| Compound | Symmetry | Theory | Incompressibility [GPa] |
|---|---|---|---|
| Mg6IrZn | I4/mmm | HSE06 hybrid DFT | 57 |
| YZr2Ni9 | R-3m | SevenNet-l3i5 (machine-learned potential) | 170 |
| ZrCo2Ni4 | I4/mmm | PET-OMat-S (machine-learned potential) | 178 |
| KCdBi | P4/nmm | r2SCAN meta-GGA | 22 |
| CaAuAl | P4/nmm | GGA-PBEsol | 65 |
| Co2NiPt3Cu8 | C2 | EAM (force field) | 166 |
| Pd2NiAu | P4/mmm | GGA-PBEsol | 197 |
| TaTiMoPt | I4/mmm | EAM (force field) | 190 |
| Cs2SrPb2Se4 | C2/m | GGA-PBEsol | 20 |
| CsCuF3 | I4/mcm | PET-MAD-S 1.6 (machine-learned potential) | 40 |
| V3PO7 | R3m | GGA-PBEsol | 161 |
| CoCuInSb | Pmn21 | GGA-PBEsol | 118 |